Computed values

galena (lead sulphide), yttrium-on-lead substitution (Y$_{Pb}$), substituted fraction x = 1/16 by HSE06 hybrid DFT (remark: doubtful: it includes the strain energy of another functional's geometry) → substitution energy E$_{sub}$ -3.37 eV
FeB-type titanium monoboride, fluorine-on-boron substitution (F$_{B}$), substituted fraction x = 1/16 by PET-MAD-S 1.6 (machine-learned potential) → substitution energy E$_{sub}$ -0.96 eV
monoclinic Rb$_{2}$NaMnO$_{4}$ in P2$_{1}$/m, no. 11, nitrogen-on-oxygen substitution (N$_{O}$) (site 1 of 3), substituted fraction x = 1/16 by DFT-LDA (remark: doubtful: it includes the strain energy of another functional's geometry) → substitution energy E$_{sub}$ 3.24 eV
monoclinic BaIrO3 in C2/m, Sn substituting for Ir (site 2 of 4), 1 in 6 by r2SCAN+rVV10 (remark: doubtful: it includes the strain energy of another functional's geometry) → substitution energy E$_{sub}$ -2.04 eV
CdZnSSe in P-4m2, P substituting for S, 1 in 8 by DFT (PBEsol) → substitution energy E$_{sub}$ 2.19 eV
triclinic Rb$_{2}$Mn$_{3}$O$_{4}$ in P$\bar{1}$, no. 2, zinc-on-manganese substitution (Zn$_{Mn}$) (site 2 of 2), substituted fraction x = 1/12 by MS1 (remark: not the ground state; doubtful: it includes the strain energy of another functional's geometry) → substitution energy E$_{sub}$ 0.30 eV
Hf3TiS5Se3 in Cm, Sb substituting for Se (next to 2 Hf and 1 Ti), 1 in 9 by rVV10 (remark: doubtful: it relaxed to a cell whose proportions differ from the given one's by over 8%) → substitution energy E$_{sub}$ 2.28 eV
GeSi6C in Amm2, Bi substituting for Ge, 1 in 4 by PET-OMAD-S (machine-learned potential) → substitution energy E$_{sub}$ 1.72 eV
orthorhombic SnSi$_{13}$ in Imm2, no. 44, arsenic-on-silicon substitution (As$_{Si}$) (site 1 of 7), substituted fraction x = 1/26 by r2SCAN meta-GGA → substitution energy E$_{sub}$ 0.49 eV
zinc(II) oxide (ZnO), tellurium-on-oxygen substitution (Te$_{O}$), substituted fraction x = 1/24 by HSE06 hybrid DFT → substitution energy E$_{sub}$ 4.38 eV
orthorhombic BaMg$_{2}$S$_{3}$ in Immm, no. 71, selenium-on-sulfur substitution (Se$_{S}$) (6-fold site), substituted fraction x = 1/27 by r2SCAN+SOC (remark: doubtful: it includes the strain energy of another functional's geometry) → substitution energy E$_{sub}$ 0.33 eV
InSb in P3m1, Ge substituting for Sb, 1 in 18 by r2SCAN meta-GGA (remark: doubtful) → substitution energy E$_{sub}$ 0.84 eV
ScHf2ZrN4 in P2/m, O substituting for N (next to 3 Hf, 1 Sc and 2 Zr), 1 in 16 by r2SCAN meta-GGA → substitution energy E$_{sub}$ -1.32 eV
monoclinic Zr$_{3}$FeSi$_{3}$ in C2/m, no. 12, cobalt-on-iron substitution (Co$_{Fe}$), substituted fraction x = 1/6 by r2SCAN meta-GGA → substitution energy E$_{sub}$ -0.55 eV
TaW3Mo4 in Pmmm, V substituting for Mo (next to 8 W), 1 in 16 by SevenNet-0 (machine-learned potential) → substitution energy E$_{sub}$ -0.22 eV
Hf4Ir3Cu in I4/mmm, Ni substituting for Ir (8-fold site), 1 in 12 by DFT (PBEsol) → substitution energy E$_{sub}$ 1.10 eV
zinc aluminate spinel, bromine-on-oxygen substitution (Br$_{O}$), substituted fraction x = 1/16 by DFT (PBEsol) → substitution energy E$_{sub}$ 7.10 eV
rhombohedral Al$_{4}$Ti$_{3}$C$_{6}$ in R$\bar{3}$m, no. 166, zirconium-on-titanium substitution (Zr$_{Ti}$) (site 2 of 2), substituted fraction x = 1/12 by r2SCAN meta-GGA → substitution energy E$_{sub}$ -0.11 eV
tetragonal TiAgCuAl$_{9}$ in P4mm, no. 99, gallium-on-aluminum substitution (Ga$_{Al}$) (next to 8 Al, 2 Cu and 2 Ti), substituted fraction x = 1/36 by HSE06 hybrid DFT → substitution energy E$_{sub}$ 0.07 eV
phenacite-type zinc orthogermanate, bismuth-on-germanium substitution (Bi$_{Ge}$), substituted fraction x = 1/6 by OFR2 (remark: doubtful: it includes the strain energy of another functional's geometry) → substitution energy E$_{sub}$ 3.44 eV
Ti3Si5C8 in Pm, P substituting for C (site 3 of 8), 1 in 16 by r2SCAN meta-GGA → substitution energy E$_{sub}$ 1.50 eV
orthorhombic silver(I) nitrate (AgNO$_{3}$) in P2$_{1}$2$_{1}$2, no. 18, sodium-on-silver substitution (Na$_{Ag}$), substituted fraction x = 1/8 by PET-OMat-S (machine-learned potential) → substitution energy E$_{sub}$ -3.38 eV
hexagonal La$_{5}$AgPb$_{3}$ in P6$_{3}$/mcm, no. 193, calcium-on-lanthanum substitution (Ca$_{La}$) (14-fold site), substituted fraction x = 1/20 by HSE06 hybrid DFT → substitution energy E$_{sub}$ 0.07 eV
hexagonal Mn$_{3}$Ru$_{3}$ZnP$_{4}$ in P$\bar{6}$m2, no. 187, selenium-on-phosphorus substitution (Se$_{P}$) (9-fold site), substituted fraction x = 1/12 by r2SCAN meta-GGA → substitution energy E$_{sub}$ 2.22 eV
AgCuZnSnTe4 in I-4, Ga substituting for Zn, 1 in 5 by MACE-MPA-0 (machine-learned potential) → substitution energy E$_{sub}$ 0.20 eV
Y4RuCu2Zn in R-3m, Fe substituting for Cu, 1 in 8 by HSE06 hybrid DFT → substitution energy E$_{sub}$ 1.84 eV
TaWGeSi3 in P4mm, V substituting for W, 1 in 4 by DFT (PBEsol) → substitution energy E$_{sub}$ -0.34 eV
tetragonal LaAg$_{2}$SnGe in I4mm, no. 107, aluminum-on-germanium substitution (Al$_{Ge}$), substituted fraction x = 1/5 by r2SCAN meta-GGA → substitution energy E$_{sub}$ 0.06 eV
rhombohedral Ti$_{5}$Al$_{2}$C$_{2}$N in R$\bar{3}$m, no. 166, tin-on-titanium substitution (Sn$_{Ti}$) (next to 3 C), substituted fraction x = 1/20 by DFT (PBEsol) → substitution energy E$_{sub}$ 4.03 eV
monoclinic RbK2TlCl4 in P2/m, #10, substitutional sulfur impurity at the chlorine site (next to 3 K, 1 Rb and 2 Tl), 1 out of 16 by HSE06 hybrid DFT → substitution energy E$_{sub}$ 3.07 eV
D024 TiPd$_{3}$ in P6$_{3}$/mmc, no. 194, lithium-on-palladium substitution (Li$_{Pd}$) (site 2 of 2), substituted fraction x = 1/36 by r2SCAN+SOC (remark: doubtful: it includes the strain energy of another functional's geometry) → substitution energy E$_{sub}$ 0.75 eV
hexagonal K$_{6}$InTe$_{4}$Cl in P6$_{3}$mc, no. 186, iodine-on-tellurium substitution (I$_{Te}$) (4-fold site), substituted fraction x = 1/8 by DFT-LDA (remark: doubtful: it includes the strain energy of another functional's geometry) → substitution energy E$_{sub}$ -0.07 eV